DFT results

We ran r²SCAN+rVV10 on the cubic InP(110)/tetragonal InGaP2(112) [zincblende (110)] interface, lattice match 2 and found that its work of separation is 1.78 J/m², its shortest distance across is 2.37 Å and its interface dipole is -0.04 eV. We ran r²SCAN+rVV10 on Ca(001)/B-terminated TiB2(0001) (aluminium diboride structure) and found that its work of separation is 3.33 J/m², its work of adhesion (at most twice the metal's surface energy) is 1.10 J/m², its contact angle is 0 degrees and its spacing is 2.01 Å. We ran r²SCAN+rVV10 on the tetragonal Ni3P(110)/α-W(110) interface and found that its work of separation is 4.26 J/m², its shortest distance across is 2.37 Å and its contact potential is -0.10 eV. We ran r²SCAN+rVV10 on the orthorhombic RuP2(010)/cubic AlP(111)A interface and found that its work of separation is 1.61 J/m², its shortest distance across is 2.21 Å and its interface dipole is -0.18 eV. We ran r²SCAN+rVV10 on BL NbOsTe4 (remark: this method failed a lab check: work of separation) and found that its work of separation is 0.382 J/m². When R-3m Ca2PI(10-14) on Pm-3m SrTiO3(100) is calculated with r²SCAN+rVV10, the work of separation is 0.96 J/m², the shortest distance across is 2.31 Å and the interface dipole is -0.17 eV. When Cmc21 Rb2S3(100) on I41/amd TiO2(101) is calculated with r²SCAN+rVV10, the work of separation is 0.61 J/m², the shortest distance across is 2.46 Å and the interface dipole is -0.27 eV. We ran r²SCAN+rVV10 on Pa-3 PdAs2(111) on P63/mmc Hf(0001) and found that its work of separation is 3.77 J/m², its shortest distance across is 2.54 Å and its contact potential is 0.25 eV.